Simulation summary

According to r2SCAN+rVV10, C16H11MnN4O3 [P-1] has a first-neighbor distance r(N–H) of 1.01 Å, a first-neighbor distance r(C–H) of 1.08 Å, a first-neighbor distance r(C–O) of 1.15 Å, a shortest N–N bond length of 1.30 Å, a first-neighbor distance r(C–N) of 1.35 Å and a shortest C–C bond length of 1.38 Å.
According to r2SCAN+rVV10, C6H19N4O7P [P21, No. 4] has a first-neighbor distance r(H–O) of 0.98 Å, a first-neighbor distance r(H–N) of 1.01 Å, a first-neighbor distance r(C–H) of 1.09 Å, a first-neighbor distance r(C–O) of 1.25 Å, a first-neighbor distance r(C–N) of 1.33 Å and a first-neighbor distance r(P–O) of 1.50 Å.
At the r2SCAN+rVV10 level, Na2InCl5 [Cmcm] shows a first-neighbor distance r(In–Cl) of 2.44 Å and a first-neighbor distance r(Na–Cl) of 2.71 Å.
At the r2SCAN+rVV10 level, C6H12N2O5 [C2/c, No. 15] shows a first-neighbor distance r(H–N) of 1.01 Å, a first-neighbor distance r(C–H) of 1.09 Å and a first-neighbor distance r(C–O) of 1.23 Å.
At the DFT-r2SCAN level, InAg2Tm [Fm-3m, No. 225] shows a first-neighbor distance r(Ag–In) of 2.98 Å and a first-neighbor distance r(Tm–Ag) of 2.98 Å.
At the DFT-r2SCAN level, PuH2CP2O6 [C2/m, No. 12] shows a first-neighbor distance r(H–C) of 1.10 Å, a first-neighbor distance r(P–O) of 1.52 Å and a first-neighbor distance r(Pu–O) of 2.29 Å.
According to DFT-r2SCAN, Na4CuAuAs2 [C2/m] has a first-neighbor distance r(Cu–As) of 2.34 Å, a first-neighbor distance r(Au–As) of 2.50 Å and a first-neighbor distance r(Na–As) of 3.00 Å.
According to DFT-r2SCAN, Sr3GeO5 [I4/mcm, No. 140] has a first-neighbor distance r(Ge–O) of 1.75 Å and a first-neighbor distance r(Sr–O) of 2.45 Å.
At the DFT-r2SCAN level, Ru2WSc [P4/mmm, No. 123] shows a first-neighbor distance r(W–Ru) of 2.68 Å and a first-neighbor distance r(Sc–Ru) of 2.75 Å.
According to DFT-r2SCAN, Ga5CuMo2 [Cmmm, No. 65] has a shortest Ga–Ga bond length of 2.58 Å, a first-neighbor distance r(Mo–Cu) of 2.63 Å and a first-neighbor distance r(Mo–Ga) of 2.63 Å.
According to DFT-r2SCAN, rock-salt ruthenium monohydride has a first-neighbor distance r(Ru–H) of 1.98 Å.
At the r2SCAN+rVV10 level, HgTl2Br8 [C2/m, No. 12] shows a first-neighbor distance r(Tl–Br) of 2.53 Å and a first-neighbor distance r(Hg–Br) of 2.79 Å.
At the DFT-r2SCAN level, Al2GaPt8 [Immm, No. 71] shows a first-neighbor distance r(Pt–Ga) of 2.56 Å and a first-neighbor distance r(Pt–Al) of 2.57 Å.
According to DFT-r2SCAN, SnIn4Mg5 [P4/mmm, No. 123] has a first-neighbor distance r(Mg–In) of 3.15 Å and a first-neighbor distance r(Mg–Sn) of 3.18 Å.
At the r2SCAN+rVV10 level, HgPbCsBr3 [C2/m, No. 12] shows a first-neighbor distance r(Pb–Br) of 2.84 Å, a shortest Hg–Hg bond length of 3.31 Å and a first-neighbor distance r(Cs–Br) of 3.63 Å.
At the DFT-r2SCAN level, ZnNi6Cr [P4/mmm, No. 123] shows a first-neighbor distance r(Cr–Ni) of 2.48 Å, a shortest Ni–Ni bond length of 2.48 Å and a first-neighbor distance r(Ni–Zn) of 2.50 Å.
According to r2SCAN+U, NiAg3Br2F6 [C2/m, No. 12] has a first-neighbor distance r(Ni–F) of 1.78 Å, a first-neighbor distance r(Ag–F) of 2.18 Å and a first-neighbor distance r(Ag–Br) of 2.56 Å.
According to DFT-r2SCAN, Zr3SrN4 [P63/mmc, No. 194] has a first-neighbor distance r(Zr–N) of 2.23 Å and a first-neighbor distance r(Sr–N) of 2.61 Å.
At the DFT-r2SCAN level, Cs3BiP2O8 [P-3m1, No. 164] shows a first-neighbor distance r(P–O) of 1.52 Å, a first-neighbor distance r(Bi–O) of 2.35 Å and a first-neighbor distance r(Cs–O) of 2.93 Å.
According to r2SCAN+U, Sr2Pb2Cu3CmO8 [P2/m] has a first-neighbor distance r(Cu–O) of 1.87 Å, a first-neighbor distance r(Pb–O) of 2.15 Å, a closest curium–oxygen separation of 2.46 Å and a first-neighbor distance r(Sr–O) of 2.60 Å.
At the DFT-r2SCAN level, FeY2La [Pnma, No. 62] shows a first-neighbor distance r(La–Fe) of 2.40 Å and a first-neighbor distance r(Y–Fe) of 2.89 Å.
According to DFT-r2SCAN, Sn4NiBa3 [Pmmn, No. 59] has a first-neighbor distance r(Ni–Sn) of 2.59 Å and a first-neighbor distance r(Ba–Ni) of 3.29 Å.
At the DFT-r2SCAN level, PtAu2Sn3 [R-3c] shows a shortest Au–Au bond length of 2.74 Å and a first-neighbor distance r(Pt–Sn) of 2.79 Å.
According to r2SCAN+U, MoCaO3 [C2/c, No. 15] has a first-neighbor distance r(Mo–O) of 1.91 Å and a first-neighbor distance r(Ca–O) of 2.29 Å.
At the DFT-r2SCAN level, AlPd8Ni2 [C2/m, No. 12] shows a first-neighbor distance r(Ni–Pd) of 2.57 Å and a first-neighbor distance r(Pd–Al) of 2.63 Å.
At the DFT-r2SCAN level, CrNa6P4 [P63mc, No. 186] shows a first-neighbor distance r(Cr–P) of 2.19 Å and a first-neighbor distance r(Na–P) of 2.87 Å.
At the DFT-r2SCAN level, V2CrMn [F-43m] shows a first-neighbor distance r(V–Cr) of 2.56 Å, a first-neighbor distance r(V–Mn) of 2.56 Å and a shortest V–V bond length of 2.56 Å.
At the r2SCAN+rVV10 level, Zn2AgNaCl6 [C2/c, No. 15] shows a first-neighbor distance r(Zn–Cl) of 2.22 Å, a first-neighbor distance r(Ag–Cl) of 2.67 Å and a first-neighbor distance r(Na–Cl) of 2.72 Å.
At the DFT-r2SCAN level, PdGeSe [Pca21] shows a first-neighbor distance r(Ge–Se) of 2.46 Å and a first-neighbor distance r(Pd–Ge) of 2.48 Å.
At the DFT-r2SCAN level, Zn2NCl [I-42d, No. 122] shows a first-neighbor distance r(Zn–N) of 1.90 Å and a first-neighbor distance r(Zn–Cl) of 2.63 Å.
At the r2SCAN+rVV10 level, SnLa4SiTe2 [P2/m, No. 10] shows a first-neighbor distance r(La–Si) of 3.11 Å, a first-neighbor distance r(La–Sn) of 3.19 Å and a first-neighbor distance r(La–Te) of 3.27 Å.
According to DFT-r2SCAN, BiRhY [Pnma, No. 62] has a first-neighbor distance r(Rh–Bi) of 2.70 Å and a first-neighbor distance r(Y–Rh) of 3.01 Å.